Simulation summary

HSE06 gives a lead substitutional on tin (site 1 of 2) in Mg2Sn5 (space group P4/mbm, #127) (10% Pb substitution) (remark: doubtful) a DOS near EF (about ±0.4 eV) of 0.395 states/eV per atom.
SOGGA11 predicts that V3Mo8 (space group C2/m, #12) has a DOS near EF (about ±0.4 eV) of 0.601 states/eV per atom.
PBEsol predicts that Bi substituting for Ge (site 1 of 4) in Ge4C (space group P-1) (1 in 24) has a DOS near EF (about ±0.4 eV) of 0.143 states/eV per atom.
mBEEF gives BaPd2Ge (space group P6_3/mmc, #194) a DOS near EF (about ±0.4 eV) of 0.523 states/eV per atom.
r²SCAN gives Sr2Zn2In3Ga3 (space group C2, #5) a DOS near EF (about ±0.4 eV) of 0.308 states/eV per atom and a ΔH_mix relative to SrZnIn3 (I4mm) and SrZnGa3 (I4mm) of 28.53 meV atom⁻¹.
OFR2 predicts that TiMn2Sb (space group Fm-3m, #225) has a DOS near EF (about ±0.4 eV) of 0.704 states/eV per atom, a spin polarisation in the vicinity of the Fermi level of -70.04 % and a maximum local spin moment of 0.685 Bohr magnetons.
r²SCAN+D3(BJ) gives Ti2CN (space group P-1, #2) a DOS near EF (about ±0.4 eV) of 0.303 states/eV per atom.
HSE06 predicts that a zinc substitutional on gallium in Sr5Ga2Bi (space group Fmmm, #69) (site fraction 1/8) (remark: doubtful: the average over energy may be far from the value at the Fermi level itself, and can even change the other way) has a DOS near EF (about ±0.4 eV) of 0.660 states/eV per atom.
HSE06 gives SrPdSi (space group P2_13, #198) a DOS near EF (about ±0.4 eV) of 0.225 states/eV per atom.
LDA gives MgYSc2O (space group P4/mmm) a DOS near EF (about ±0.4 eV) of 0.791 states/eV per atom.
BEEF-vdW predicts that Ti5Mo3C2N2 (space group C2, #5) has a DOS near EF (about ±0.4 eV) of 0.652 states/eV per atom.
PBEsol gives a neutral W-on-Ir antisite in Nb6WIr (space group Amm2) (32-atom cell) a DOS near EF (about ±0.4 eV) of 0.770 states/eV per atom.
r²SCAN gives a neutral nickel-on-selenium antisite defect in NbNi2Te2Se (space group P-1, #2) (36-atom supercell) a DOS near EF (about ±0.4 eV) of 0.625 states/eV per atom.
SCAN+rVV10 predicts that ThSi2-type YSi2 (space group I41/amd) has a DOS near EF (about ±0.4 eV) of 0.417 states/eV per atom.
LDA gives a neutral oxygen interstitial defect in Zr4N3 (space group I4/mmm, #139) (35-atom supercell) a DOS near EF (about ±0.4 eV) of 0.433 states/eV per atom.
PBEsol predicts that NiAs-type aluminium phosphide (space group P6_3/mmc, #194) has a DOS near EF (about ±0.4 eV) of 0.195 states/eV per atom.
PBEsol predicts that a neutral bismuth-site vacancy (6-fold site) in Bi5S8 (space group F-43m, #216) (26-atom supercell) has a DOS near EF (about ±0.4 eV) of 0.630 states/eV per atom.
HSE06 predicts that a neutral hydrogen interstitial defect in NiAgCu2 (space group I4/mmm, #139) (32-atom supercell) has a DOS near EF (about ±0.4 eV) of 0.261 states/eV per atom.
HSE06 predicts that a niobium substitutional on scandium in ScRhIn5 (space group P4/mmm, #123) (site fraction 1/4) has a DOS near EF (about ±0.4 eV) of 0.302 states/eV per atom.
mBEEF predicts that a tellurium substitutional on sulfur in PdAsS (space group P2_13, #198) (site fraction 1/8) has a DOS near EF (about ±0.4 eV) of 0.408 states/eV per atom.
r²SCAN gives VWCo2Ge2 (space group Pmn21) a DOS near EF (about ±0.4 eV) of 0.688 states/eV per atom and a ΔH_mix relative to VCoGe (Pnma) and WCoGe (Pnma) of -7.696 meV atom⁻¹.
r²SCAN gives an iron substitutional on molybdenum in MoCu2Al6 (space group P-3m1, #164) (site fraction 1/4) a DOS near EF (about ±0.4 eV) of 0.373 states/eV per atom, a spin polarisation in the vicinity of the Fermi level of -8.89 %, a net μ_spin per cell of 3.321 Bohr magnetons and a maximum local spin moment of 2.547 Bohr magnetons.
r²SCAN+rVV10 gives Ti3MnFe2 (space group P4/mmm, #123) a DOS near EF (about ±0.4 eV) of 0.455 states/eV per atom, a spin polarisation in the vicinity of the Fermi level of -50.13 % and a maximum local spin moment of 1.466 Bohr magnetons.
r²SCAN+rVV10 predicts that Cu substituting for Ni in Mg2Ni3As (space group R-3m) (1 in 12) has a DOS near EF (about ±0.4 eV) of 0.471 states/eV per atom.
HSE06 predicts that IrNi2CuAl4 (space group Pmm2, #25) has a DOS near EF (about ±0.4 eV) of 0.226 states/eV per atom.
PBEsol predicts that CoPt2 (space group P-62m, #189) has a DOS near EF (about ±0.4 eV) of 1.164 states/eV per atom and a maximum local spin moment of 2.053 Bohr magnetons.
BEEF-vdW predicts that Cu7BiO12 (space group Im-3, #204) has a DOS near EF (about ±0.4 eV) of 0.465 states/eV per atom.
TM predicts that a neutral tungsten-site vacancy in TiVWSi6 (space group P2, #3) (36-atom supercell) has a DOS near EF (about ±0.4 eV) of 0.354 states/eV per atom.
r²SCAN+SOC gives Hf4MoGe3 (space group I4/mcm, #140) a DOS near EF (about ±0.4 eV) of 0.491 states/eV per atom.
rVV10 gives CaCu2Bi2O4Se2 (space group I4/mmm) a DOS near EF (about ±0.4 eV) of 0.603 states/eV per atom.
HSE06 gives LaPd2Al3 (space group P6/mmm, #191) a DOS near EF (about ±0.4 eV) of 0.376 states/eV per atom.
r²SCAN predicts that a neutral barium-on-tantalum antisite defect in Ba3ScTa2O9 (space group P-3m1, #164) (30-atom supercell) has a DOS near EF (about ±0.4 eV) of 0.225 states/eV per atom.